Simulation summary

Ni5Al3 in Cmmm, Al interstitial (Al_i), one host Ni atom dislodged from its regular site, lattice parameter a smaller than b by r²SCAN + dilute-defect thermodynamics (remark: not checked against measurements; may not be converged with the cell's size; may depend on the cell's size) => effective formation energy at low temperature (stoichiometric crystal) 4.17 eV
normal-density amorphous SiO2 generated by bond switching, reaction Si-O + HF → Si-F + H-O of one molecule with one Si-O bond, one typical scissile bond of 1.62 Å in the bare host, first coordination shell of the Si to be attacked: 4 O, of the leaving O: 2 Si subtending 157° by r²SCAN+rVV10 (remark: the glass is a bond-switching model) => Bader charge of the attacked Si 3.27 e, Bader charge of the leaving O -1.65 e
reaction Rh(CH2CHCHCH2)(Cp)* → Rh(CH2CHCCH2)(Cp)* + H* on Rh(211) by rev-vdW-DF2 (remark: this method puts whole depositions too far uphill) => reaction energy (each species adsorbed separately) -0.77 eV
β-silicon carbide, Ga dopant on a C site (Ga_C), 1 × 10^20 defects per cm^3, each with charge +2 and 3 unpaired electrons, no phonon scattering by free carriers by r²SCAN + T-matrix and Boltzmann transport (remark: this method missed its lab check on dopants that give free carriers; the defect's scattering is probably a little low; leaves out scattering by the defect's spin or reorientation; may not be converged in the phonon mesh) => lattice thermal conductivity at 200 K 289 W/(m K), lattice thermal conductivity at 400 K 167 W/(m K), lattice thermal conductivity at 600 K 121 W/(m K)
a shorted capacitor of wurtzite Al0.67Sc0.33N (0001) between Pt(111) electrodes, 8 cation planes thick, ordered alloy with zigzag chains of the rarer cation, fcc Pt strained to fit the film, abrupt single-domain model, with 1/3 N removed for each outermost cation at its top interface, polarized away from the top interface by LDA on r²SCAN+rVV10 geometries (remark: the same calculation in HSE06 missed its lab check) => electron barrier (interface that the polarization points away from) 1.31 eV, electron barrier (interface that the polarization points toward) 1.84 eV, hole barrier (interface that the polarization points away from) 1.52 eV, hole barrier (interface that the polarization points toward) 0.99 eV
amorphous HfO2 film surface with an areal OH density of 6.7/nm², reaction HfCl4 → HfCl3* + Cl* at a full inhibitor layer of aniline (bound by aniline + OH* → C6H6N* + H2O; 4.2 per nm²), simulation cell cross-section 1.19 nm² by ωB97M-V//r²SCAN+rVV10 (remark: not checked against measurements; one patch of a glass that a learned potential made; other bonds change too) => reaction energy (from the separated reactants to the adsorbed products) 0.48 eV
Ge-Ge bond cleavage by F⁻ in the germanium cluster model GeF3-GeH3 in water, associative attack at 1 molar etchant, with 3 more water molecules included explicitly by LC-ωPBE-D3(BJ)/SMD//B3LYP-D4 (remark: this method missed its lab check; the change with temperature is unreliable; ωB97M-V's barriers for Ge and SiGe are far above those from measured etch rates) => log10 of the Eyring rate per bond in s⁻¹ (80 °C, 1 mol/L of etchant) -11.2
cleavage of the Si–N bond of the silicon nitride cluster model Si(NH2)2(OH)-NHSiH3 by HCl in aqueous solution, microsolvated by 3 additional H2O, c(preassociated etchant) = 1 mol/L, competing associative path, not the lowest path found by ωB97M-V/C-PCM//B3LYP-D4 (remark: this method missed its lab check; ωB97M-V's Si-N barriers are far below those from measured etch rates) => Gibbs energy barrier at 25 °C (largest rise from the reactants or any minimum reached first) 112.8 kJ/mol